Relaxed structures from a DFT study of these cases:
- an O vacancy with added N near the interface of amorphous Al2O3 on ZnO(11-20)
- an O vacancy near the interface of amorphous Al2O3 on ZnO(11-20)

They can include metastable forms and reference structures, such as a clean host or a free molecule. Learned potentials proposed many of the starting structures, and made any amorphous part.

A periodic cell (Al50NO138Zn64, charge +5), relaxed in HSE06:
253
Lattice="11.2082 0 0 0 10.4233 0 0 0 24.4161" pbc="T T T"
Zn 7.465 2.596 0.172
O 7.621 4.664 0.277
O 9.53 1.982 0.41
Zn 9.487 0.016 0.518
O 3.832 7.124 0.511
O 7.523 10.077 0.528
Zn 3.742 5.122 0.562
Zn 1.837 2.571 0.722
O 1.804 4.583 0.734
Zn 1.877 7.851 0.672
O 1.933 9.768 0.713
O 3.741 2.043 0.805
O 9.441 7.323 0.781
Zn 7.614 8.01 0.811
Zn 3.673 0.032 0.905
Zn 9.334 5.317 0.915
Zn 6.68 5.18 1.995
O 6.728 2.128 2.097
Zn 6.694 0.162 2.245
Zn 10.331 2.582 2.151
O 4.783 4.641 2.171
Zn 4.822 7.779 2.177
O 10.342 9.851 2.207
O 0.996 1.967 2.333
Zn 4.86 2.674 2.314
O 10.393 4.573 2.324
O 6.682 7.156 2.271
O 4.871 9.784 2.27
Zn 1.023 10.402 2.272
Zn 1.04 5.252 2.431
O 1.088 7.205 2.394
Zn 10.47 7.893 2.361
O 7.611 4.631 3.742
Zn 7.641 2.659 3.759
Zn 7.645 7.816 3.834
O 7.634 9.809 3.8
Zn 9.498 0.024 3.866
O 3.932 1.976 3.906
O 9.495 2.002 3.852
Zn 2.044 2.58 3.886
O 2.075 4.561 3.941
Zn 3.939 5.214 3.864
O 3.936 7.192 3.853
O 9.52 7.197 3.95
Zn 2.086 7.848 3.934
O 2.06 9.819 3.896
Zn 3.935 10.411 3.899
Zn 9.483 5.214 3.955
Zn 6.76 0.015 5.43
O 6.762 1.996 5.445
Zn 10.49 2.598 5.433
Zn 6.755 5.198 5.417
Zn 4.891 7.799 5.436
Zn 1.16 0.002 5.508
Zn 4.89 2.615 5.49
O 4.879 4.595 5.517
O 10.497 4.578 5.536
O 6.751 7.177 5.473
Zn 10.55 7.813 5.492
O 4.902 9.778 5.509
O 10.503 9.792 5.459
O 1.151 1.979 5.559
Zn 1.168 5.197 5.555
O 1.198 7.178 5.593
Zn 7.83 7.824 6.935
Zn 7.742 2.601 7.022
O 7.758 9.8 7.038
Zn 3.992 0.016 7.095
O 9.611 1.973 7.132
Zn 2.121 2.603 7.125
O 7.724 4.574 7.076
O 2.14 9.785 7.135
Zn 9.629 10.418 7.08
O 3.995 1.99 7.165
O 2.123 4.578 7.199
Zn 3.997 5.183 7.158
Zn 9.599 5.185 7.157
O 4.016 7.169 7.173
O 9.66 7.165 7.166
Zn 2.155 7.814 7.16
Zn 5.196 7.909 8.461
Zn 6.857 0.045 8.624
O 6.956 7.158 8.585
Zn 1.258 0.023 8.721
O 6.851 2.007 8.732
Zn 4.975 2.566 8.736
Zn 10.566 2.629 8.683
Zn 6.838 5.179 8.697
Zn 10.587 7.766 8.735
O 10.623 9.741 8.707
O 4.99 9.803 8.717
O 1.227 1.992 8.838
O 4.95 4.587 8.847
Zn 1.23 5.154 8.816
O 10.537 4.603 8.854
O 1.26 7.148 8.87
Zn 7.936 7.9 10.07
O 7.878 9.829 10.207
Zn 9.723 0.019 10.254
Zn 7.785 2.597 10.316
O 4.102 1.982 10.448
O 9.665 1.982 10.375
Zn 2.225 2.557 10.402
O 7.708 4.597 10.418
O 2.22 9.768 10.368
Zn 4.134 10.341 10.407
O 2.189 4.596 10.482
Zn 4.114 4.752 10.549
Zn 9.607 5.136 10.494
O 9.681 7.149 10.525
Zn 1.804 7.923 10.482
O 5.145 7.097 10.752
N 6.262 7.236 11.219
Zn 10.746 2.498 11.859
O 5.164 9.707 11.881
O 10.716 9.808 11.931
Zn 6.933 10.325 11.853
O 1.381 1.934 12.134
O 6.894 1.966 12.065
Zn 1.243 5.141 12.13
Zn 10.487 7.803 12.134
Zn 1.452 10.405 12.058
Zn 4.918 2.311 12.217
O 10.589 4.46 12.154
Zn 6.895 4.813 12.176
O 1.236 7.203 12.239
O 4.97 4.459 12.287
O 6.421 6.976 12.448
O 8.156 9.456 13.132
O 8.245 4.145 13.35
Zn 4.925 8.424 13.278
O 2.71 9.425 13.293
O 9.375 1.57 13.432
O 2.457 4.337 13.441
Al 9.784 10.212 13.378
O 3.639 1.686 13.548
Al 7.81 2.446 13.52
O 3.745 6.873 13.606
Al 2.231 7.771 13.632
Al 2.135 2.61 13.758
Al 4.037 5.091 13.769
Al 10.007 4.354 13.922
O 9.906 7.934 14.103
Al 3.642 0.127 14.308
O 0.426 2.971 14.301
O 0.096 5.496 14.511
O 11.071 0.159 14.578
Al 8.267 8.462 14.597
O 5.264 9.931 14.645
O 6.765 1.944 14.844
Al 10.401 1.861 14.966
O 4.901 4.286 15.059
O 1.233 8.095 15.095
Al 11.005 7.061 15.193
O 9.54 3.465 15.405
Al 6.614 0.277 15.518
Al 1.258 4.368 15.477
O 7.64 7.227 15.639
O 8.325 9.994 15.584
O 2.473 0.252 15.683
O 2.416 2.918 15.725
Al 0.917 9.778 15.77
O 2.695 5.489 15.865
Al 6.12 3.194 16.016
O 4.949 7.669 16.412
Al 3.666 4.053 16.508
O 6.912 4.753 16.533
O 10.114 1.479 16.646
Al 6.142 6.344 16.706
O 10.306 6.633 16.715
O 4.628 2.499 16.832
Al 3.136 1.443 16.968
O 0.395 4.23 17.058
Al 3.416 6.702 17.098
Al 8.678 7.093 17.116
Al 9.331 10.318 17.146
O 6.24 0.011 17.185
Al 10.077 3.221 17.165
O 11.038 9.519 17.174
O 7.239 2.522 17.378
O 4.656 5.411 17.557
Al 4.965 9.078 17.741
O 1.706 6.777 17.829
O 8.78 8.679 17.925
O 3.814 10.407 17.889
Al 7.452 4.123 18.119
Al 0.184 5.88 18.096
O 7.236 6.724 18.129
O 9.205 4.491 18.181
O 2.943 3.877 18.346
Al 6.945 1.154 18.422
O 1.99 1.469 18.383
O 3.844 7.843 18.509
O 8.612 0.624 18.627
Al 1.354 3.067 18.921
Al 10.976 8.905 18.91
O 10.764 2.525 18.987
Al 4.518 4.4 19.075
Al 7.5 8.225 19.104
O 10.539 7.171 19.219
Al 2.708 0.073 19.257
Al 2.321 7.645 19.251
O 1.515 9.185 19.308
O 6.043 9.158 19.257
O 6.217 3.986 19.368
O 0.508 4.753 19.519
Al 9.953 4.028 19.809
Al 9.695 1.321 19.934
O 6.321 1.414 20.129
O 8.613 2.804 20.051
O 10.348 10.013 20.155
O 2.041 6.662 20.579
O 8.049 7.709 20.642
Al 5.619 10.261 20.605
O 1.769 3.011 20.704
O 3.937 4.775 20.682
O 3.811 10.241 20.685
Al 2.072 4.844 20.756
Al 9.647 6.88 20.828
Al 7.151 3.041 20.972
O 9.415 5.15 21.046
O 10.296 1.478 21.761
O 6.716 4.578 21.817
O 10.916 7.67 21.802
O 1.334 0.176 21.93
O 6.588 9.589 21.898
Al 10.822 10.142 21.898
Al 5.067 5.119 22.025
Al 1.586 1.973 22.102
O 5.294 6.872 22.136
Al 1.415 7.066 22.225
Al 6.996 7.736 22.206
O 1.652 5.24 22.404
Al 3.017 10.082 22.38
O 8.317 3.003 22.62
O 2.732 8.241 22.65
O 3.214 1.546 22.674
Al 8.342 4.865 22.768
O 8.522 6.782 22.832
Al 10.009 2.632 23.207
O 0.713 2.779 23.433
O 4.469 4.142 23.398
Al 4.454 7.899 23.425
O 10.092 9.443 23.361
Al 10.126 7.637 23.529
O 4.434 9.763 23.537
O 6.011 1.535 23.567
Al 4.454 2.369 23.613
O 10.132 4.531 23.604
Al 6.269 10.13 23.608
Al 0.689 4.843 23.774
O 0.553 6.818 23.936
O 6.289 8.188 23.858

A periodic cell (Al50NO138Zn64, charge +5), relaxed in HSE06:
253
Lattice="11.2082 0 0 0 10.4233 0 0 0 24.4161" pbc="T T T"
Zn 7.463 2.602 0.184
O 7.618 4.665 0.294
O 9.527 1.986 0.418
Zn 9.483 0.018 0.525
O 3.83 7.13 0.521
O 7.52 10.08 0.544
Zn 3.739 5.127 0.569
Zn 1.831 2.576 0.729
O 1.799 4.588 0.74
Zn 1.873 7.853 0.679
O 1.927 9.77 0.719
O 3.735 2.049 0.812
O 9.438 7.328 0.791
Zn 7.607 8.012 0.835
Zn 3.666 0.036 0.901
Zn 9.331 5.323 0.925
Zn 6.671 5.186 2.009
O 6.716 2.132 2.113
Zn 10.321 2.587 2.162
O 4.771 4.647 2.185
Zn 4.809 7.782 2.202
O 10.334 9.854 2.217
Zn 6.684 0.165 2.256
O 0.986 1.971 2.34
Zn 4.848 2.681 2.328
O 10.381 4.577 2.34
O 6.671 7.162 2.296
O 4.861 9.788 2.27
Zn 1.013 10.406 2.274
Zn 1.028 5.256 2.434
O 1.076 7.209 2.396
Zn 10.457 7.896 2.379
Zn 7.626 2.666 3.774
O 7.592 4.637 3.762
O 7.622 9.813 3.812
Zn 9.485 0.029 3.87
O 3.914 1.982 3.921
O 9.481 2.008 3.864
Zn 2.026 2.587 3.897
Zn 3.92 5.224 3.875
O 3.919 7.203 3.881
Zn 2.062 7.848 3.945
Zn 7.619 7.818 3.876
O 2.042 9.822 3.902
Zn 3.915 10.415 3.887
O 2.056 4.568 3.95
Zn 9.464 5.222 3.965
O 9.495 7.203 3.961
Zn 6.751 0.026 5.436
Zn 10.469 2.607 5.449
Zn 6.729 5.204 5.431
Zn 1.132 0.007 5.505
O 6.747 2.008 5.464
Zn 4.87 2.618 5.509
O 4.855 4.594 5.527
O 6.727 7.18 5.52
Zn 4.868 7.803 5.488
Zn 10.482 7.815 5.53
O 4.897 9.786 5.485
O 10.476 9.798 5.474
O 1.131 1.983 5.574
O 10.466 4.587 5.555
Zn 1.141 5.201 5.562
O 1.14 7.184 5.588
Zn 7.716 2.63 7.04
Zn 9.573 0.002 7.074
O 9.58 1.982 7.147
Zn 2.117 2.602 7.134
O 7.681 4.605 7.11
Zn 2.129 7.811 7.137
Zn 7.692 7.821 7.055
O 2.134 9.796 7.13
O 7.71 9.801 7.061
Zn 3.995 10.422 7.052
O 3.992 1.976 7.204
O 2.111 4.573 7.194
Zn 3.974 5.224 7.155
Zn 9.561 5.206 7.169
O 3.996 7.202 7.197
O 9.555 7.188 7.205
Zn 6.819 0.064 8.632
Zn 1.184 0.014 8.681
O 6.811 2.027 8.748
Zn 10.569 2.637 8.68
Zn 4.965 2.69 8.739
Zn 6.807 5.232 8.732
Zn 10.588 7.769 8.725
O 10.574 9.748 8.689
O 4.977 9.784 8.736
O 10.518 4.6 8.84
Zn 1.203 5.17 8.8
O 1.21 7.151 8.809
O 6.827 7.218 8.79
Zn 4.936 7.795 8.796
O 1.228 1.984 8.856
O 4.921 4.647 8.856
Zn 3.841 0.181 9.971
Zn 8.033 7.969 10.056
O 7.904 9.916 10.206
Zn 9.775 0.056 10.263
Zn 7.806 2.626 10.279
O 2.179 9.745 10.319
O 4.08 2.004 10.445
O 9.671 2.006 10.391
Zn 2.192 2.651 10.426
O 7.736 4.599 10.395
Zn 2.115 7.762 10.361
O 2.139 4.614 10.482
Zn 9.636 5.138 10.501
Zn 4.037 5.181 10.509
O 9.715 7.147 10.518
O 3.985 7.185 10.489
N 6.812 7.805 11.812
O 5.979 8.754 11.832
Zn 7.182 0.077 11.898
Zn 10.753 2.486 11.895
O 10.747 9.818 11.943
Zn 1.486 10.363 12.014
O 1.379 1.884 12.136
O 6.872 1.977 12.092
Zn 6.895 4.824 12.115
Zn 10.588 7.82 12.076
Zn 4.869 2.451 12.207
O 10.605 4.453 12.16
Zn 1.259 5.152 12.162
O 4.955 4.498 12.254
O 1.243 7.203 12.256
Zn 4.276 7.898 12.25
O 6.497 6.853 12.503
O 2.922 9.283 13.151
O 8.212 9.483 13.161
O 8.258 4.167 13.315
O 9.39 1.55 13.439
Al 9.86 10.165 13.434
O 3.642 1.59 13.474
Al 7.844 2.481 13.543
O 2.451 4.244 13.453
O 3.634 6.725 13.612
Al 2.199 7.72 13.68
Al 2.141 2.517 13.768
Al 4.022 5.001 13.78
Al 10.01 4.38 13.912
O 9.932 8.024 14.132
Al 3.781 0.022 14.259
O 0.445 2.959 14.315
O 0.109 5.515 14.504
O 5.437 10.055 14.503
O 11.142 0.189 14.598
Al 8.267 8.511 14.649
O 6.836 2.005 14.88
Al 10.408 1.871 14.97
O 4.912 4.236 15.062
O 1.244 8.121 15.109
Al 11.004 7.083 15.192
O 9.545 3.48 15.388
Al 6.653 0.332 15.52
Al 1.283 4.339 15.451
O 2.562 0.181 15.614
O 8.368 10.035 15.611
O 2.446 2.859 15.729
O 7.682 7.241 15.667
Al 0.962 9.796 15.799
O 2.711 5.453 15.872
Al 6.145 3.21 16.04
O 4.969 7.678 16.428
Al 3.68 4.028 16.528
O 6.933 4.773 16.543
O 10.129 1.501 16.652
Al 6.176 6.37 16.71
O 10.337 6.641 16.72
Al 3.176 1.414 16.927
O 4.659 2.491 16.861
O 0.416 4.226 17.04
Al 3.448 6.692 17.106
Al 8.715 7.1 17.146
O 6.26 0.023 17.183
Al 10.089 3.239 17.159
O 11.07 9.544 17.189
Al 9.36 10.34 17.167
O 7.264 2.542 17.403
O 4.681 5.405 17.556
Al 4.991 9.072 17.745
O 1.737 6.782 17.824
O 8.819 8.692 17.944
O 3.823 10.385 17.871
Al 7.472 4.144 18.135
Al 0.218 5.878 18.088
O 7.262 6.741 18.147
O 9.229 4.508 18.182
O 2.014 1.462 18.346
Al 6.957 1.162 18.429
O 2.961 3.88 18.355
O 3.879 7.829 18.531
O 8.626 0.635 18.642
Al 1.377 3.055 18.913
Al 10.995 8.909 18.919
O 10.784 2.528 18.992
Al 4.536 4.407 19.082
Al 7.526 8.247 19.117
Al 2.727 0.074 19.244
O 10.561 7.17 19.218
Al 2.348 7.645 19.256
O 1.538 9.184 19.312
O 6.068 9.178 19.262
O 6.236 4.005 19.383
O 0.532 4.752 19.51
Al 9.978 4.036 19.811
Al 9.71 1.331 19.945
O 6.335 1.427 20.138
O 8.633 2.821 20.057
O 10.367 10.019 20.159
O 2.046 6.661 20.58
Al 5.633 10.274 20.613
O 1.782 3.002 20.701
O 3.948 4.776 20.689
O 8.07 7.722 20.655
O 3.824 10.252 20.681
Al 2.082 4.841 20.755
Al 9.666 6.886 20.826
Al 7.167 3.054 20.976
O 9.439 5.158 21.049
O 10.299 1.476 21.77
O 6.727 4.588 21.828
O 10.924 7.685 21.806
O 1.34 0.176 21.939
O 6.595 9.594 21.909
Al 10.829 10.138 21.906
Al 5.076 5.124 22.034
Al 1.592 1.974 22.106
O 5.302 6.877 22.145
Al 1.421 7.068 22.225
Al 7.005 7.74 22.218
O 1.649 5.238 22.401
Al 3.026 10.084 22.375
O 8.322 3.008 22.625
O 2.739 8.242 22.65
O 3.222 1.549 22.678
Al 8.35 4.87 22.777
O 8.527 6.782 22.844
Al 10.011 2.632 23.214
O 0.715 2.782 23.435
O 4.473 4.147 23.407
Al 4.459 7.901 23.434
O 10.091 9.445 23.37
Al 10.126 7.64 23.538
O 4.436 9.765 23.54
O 6.012 1.538 23.584
Al 4.456 2.374 23.622
O 10.132 4.533 23.616
Al 6.271 10.133 23.619
Al 0.689 4.847 23.775
O 0.554 6.819 23.936
O 6.294 8.191 23.869

A periodic cell (Al50NO138Zn64, charge +4, net moment 1 μB), relaxed in HSE06:
253
Lattice="11.2082 0 0 0 10.4233 0 0 0 24.4161" pbc="T T T"
Zn 7.473 2.602 0.173
O 7.628 4.668 0.282
O 9.542 1.985 0.41
Zn 9.497 0.018 0.517
O 3.842 7.132 0.517
O 7.53 10.084 0.526
Zn 3.751 5.13 0.573
Zn 1.843 2.577 0.726
O 1.811 4.59 0.734
Zn 1.884 7.855 0.678
O 1.936 9.772 0.718
O 3.747 2.047 0.805
O 9.452 7.329 0.779
Zn 7.622 8.015 0.812
Zn 3.677 0.034 0.909
Zn 9.341 5.322 0.917
Zn 6.688 5.184 2.008
O 6.734 2.136 2.096
Zn 6.699 0.169 2.248
Zn 10.336 2.588 2.159
O 4.787 4.647 2.18
Zn 4.828 7.786 2.202
O 10.347 9.857 2.207
O 1.003 1.974 2.336
Zn 4.864 2.68 2.324
O 10.398 4.58 2.327
O 6.69 7.162 2.268
O 4.874 9.791 2.274
Zn 1.028 10.407 2.283
Zn 1.046 5.257 2.438
O 1.098 7.212 2.397
Zn 10.477 7.899 2.367
O 7.614 4.636 3.748
Zn 7.642 2.664 3.771
Zn 7.645 7.82 3.844
O 7.635 9.816 3.799
Zn 9.5 0.029 3.873
O 3.936 1.98 3.909
O 9.499 2.008 3.853
Zn 2.049 2.586 3.899
O 2.079 4.569 3.945
Zn 3.945 5.222 3.882
O 3.947 7.202 3.877
O 9.525 7.204 3.948
Zn 2.093 7.851 3.95
O 2.062 9.824 3.9
Zn 3.939 10.412 3.915
Zn 9.485 5.221 3.965
Zn 6.757 0.016 5.439
O 6.764 1.999 5.444
Zn 10.491 2.604 5.446
Zn 6.759 5.198 5.439
Zn 1.163 0.006 5.521
Zn 4.888 2.611 5.512
O 4.88 4.593 5.522
O 10.498 4.585 5.54
O 6.752 7.176 5.467
Zn 4.891 7.797 5.496
Zn 10.546 7.816 5.508
O 4.899 9.78 5.518
O 10.503 9.798 5.458
O 1.153 1.984 5.563
Zn 1.171 5.201 5.571
O 1.199 7.183 5.597
Zn 7.734 2.591 7.045
Zn 7.807 7.829 6.956
O 7.754 9.809 7.035
O 9.613 1.976 7.132
Zn 2.128 2.599 7.142
O 7.729 4.565 7.083
O 2.132 9.79 7.141
Zn 4 10.416 7.133
Zn 9.623 10.419 7.086
O 3.997 1.975 7.172
O 2.121 4.577 7.205
Zn 4.002 5.183 7.178
Zn 9.596 5.191 7.172
O 4.009 7.171 7.21
O 9.654 7.17 7.164
Zn 2.148 7.815 7.182
Zn 6.829 0.016 8.634
O 6.946 7.147 8.562
Zn 5.126 7.818 8.647
Zn 1.247 0.034 8.733
O 6.842 1.987 8.734
Zn 10.563 2.629 8.694
Zn 6.838 5.182 8.718
O 10.611 9.748 8.706
O 4.977 9.761 8.739
Zn 4.965 2.577 8.763
O 4.952 4.573 8.838
Zn 1.237 5.159 8.834
Zn 10.55 7.768 8.76
O 1.231 2.009 8.853
O 10.54 4.605 8.863
O 1.235 7.151 8.872
Zn 7.835 7.855 10.137
Zn 9.679 0.008 10.246
O 7.846 9.808 10.217
Zn 7.758 2.602 10.33
O 4.094 1.937 10.431
O 9.65 1.975 10.368
Zn 2.271 2.619 10.397
O 7.7 4.587 10.437
O 2.2 9.753 10.353
Zn 4.118 10.321 10.419
O 2.24 4.646 10.491
Zn 9.586 5.138 10.499
O 9.643 7.151 10.524
Zn 1.821 7.903 10.486
Zn 4.184 5.029 10.558
O 4.976 7.029 10.662
N 6.201 7.202 11.155
Zn 10.749 2.496 11.835
Zn 6.881 10.303 11.848
O 10.694 9.813 11.919
O 5.079 9.797 11.978
Zn 1.433 10.414 12.029
O 1.385 1.945 12.114
O 6.882 1.947 12.051
Zn 1.254 5.129 12.133
Zn 10.472 7.805 12.121
Zn 4.905 2.348 12.177
O 10.591 4.45 12.153
Zn 6.877 4.96 12.201
O 1.215 7.189 12.232
O 4.95 4.428 12.295
O 6.32 6.933 12.47
O 8.146 9.461 13.124
Zn 5.004 8.319 13.208
O 8.227 4.159 13.34
O 2.653 9.422 13.263
O 9.36 1.588 13.424
Al 9.759 10.234 13.355
O 3.65 1.681 13.537
Al 7.783 2.46 13.489
O 2.433 4.324 13.49
O 3.71 6.847 13.618
Al 2.221 7.767 13.612
Al 2.14 2.578 13.75
Al 4.037 5.072 13.759
Al 9.98 4.362 13.907
O 9.88 7.886 14.086
Al 3.681 0.083 14.22
O 0.446 2.934 14.319
O 0.09 5.474 14.507
O 11.041 0.147 14.568
Al 8.253 8.448 14.573
O 5.279 9.887 14.652
O 6.768 1.941 14.84
Al 10.39 1.859 14.954
O 4.898 4.287 15.071
O 1.218 8.082 15.08
Al 10.997 7.043 15.172
O 9.547 3.473 15.397
Al 6.614 0.264 15.499
Al 1.274 4.348 15.45
O 2.49 0.234 15.632
O 7.635 7.225 15.64
O 8.327 9.978 15.577
O 2.434 2.897 15.748
Al 0.926 9.772 15.731
O 2.693 5.476 15.893
Al 6.12 3.189 16.009
O 4.955 7.659 16.418
Al 3.671 4.049 16.518
O 6.92 4.75 16.526
O 10.107 1.484 16.639
Al 6.152 6.341 16.696
O 10.311 6.629 16.709
Al 3.138 1.432 16.914
O 4.639 2.503 16.855
Al 10.086 3.226 17.146
O 0.41 4.223 17.052
Al 3.423 6.695 17.099
Al 8.684 7.098 17.103
Al 9.338 10.317 17.127
O 6.253 0.009 17.178
O 11.05 9.527 17.159
O 7.249 2.525 17.375
O 4.672 5.411 17.568
Al 4.972 9.073 17.72
O 1.71 6.787 17.828
O 8.795 8.677 17.923
O 3.816 10.397 17.856
Al 7.461 4.125 18.107
Al 0.196 5.877 18.08
O 7.251 6.719 18.127
O 9.215 4.486 18.177
Al 6.955 1.151 18.407
O 2.009 1.475 18.358
O 2.948 3.898 18.371
O 3.852 7.844 18.511
O 8.622 0.62 18.62
Al 1.364 3.066 18.904
Al 10.984 8.912 18.89
O 10.777 2.521 18.986
Al 4.532 4.401 19.078
Al 7.51 8.223 19.096
Al 2.721 0.077 19.227
O 10.553 7.176 19.212
Al 2.327 7.651 19.247
O 6.051 9.154 19.248
O 1.523 9.193 19.305
O 6.236 3.988 19.373
O 0.512 4.757 19.514
Al 9.966 4.026 19.802
Al 9.706 1.32 19.923
O 6.329 1.414 20.117
O 8.628 2.802 20.055
O 10.359 10.013 20.151
O 2.056 6.663 20.575
O 8.06 7.712 20.64
Al 5.627 10.262 20.59
O 1.773 3.008 20.697
Al 2.083 4.842 20.741
O 3.954 4.771 20.69
O 3.818 10.248 20.67
Al 9.662 6.881 20.811
Al 7.154 3.051 20.95
O 9.421 5.152 21.038
O 10.307 1.479 21.761
O 6.724 4.578 21.819
O 10.924 7.663 21.8
O 1.343 0.177 21.937
O 6.591 9.592 21.892
Al 10.831 10.146 21.893
Al 5.076 5.121 22.032
Al 1.594 1.976 22.097
O 5.304 6.874 22.141
Al 1.428 7.065 22.219
Al 7.006 7.739 22.204
O 1.658 5.238 22.394
Al 3.029 10.085 22.367
O 8.329 3.008 22.623
O 2.744 8.243 22.644
O 3.226 1.552 22.667
Al 8.352 4.867 22.765
O 8.525 6.783 22.835
Al 10.018 2.635 23.206
O 0.724 2.784 23.431
O 4.478 4.147 23.408
Al 4.463 7.904 23.429
O 10.099 9.443 23.355
Al 10.135 7.636 23.525
O 4.439 9.768 23.535
O 6.017 1.539 23.568
Al 4.461 2.372 23.615
O 10.143 4.537 23.604
Al 6.276 10.136 23.604
Al 0.701 4.846 23.77
O 0.567 6.821 23.932
O 6.299 8.197 23.856
